Q: What does ωB97M-V//ωB97X-D3(BJ) give for the gas-phase dissociation VO(OMe)2⁺ → VO(OMe) + OCH3⁺ (rearranged) (remark: not checked against measurements; unsure, as CCSD(T) disagrees)?
A: The dissociation energy D_0 is 2.99 eV.

Q: What does ωB97X-D3(BJ) give for gaseous Ru(CO)4(NCMe)⁺ (doublet, cation of: (acetonitrile)tetracarbonylruthenium)?
A: The max Hirshfeld ρ_spin on one CO ligand is 0.08 and the Hirshfeld spin population on the acetonitrile ligand is 0.04.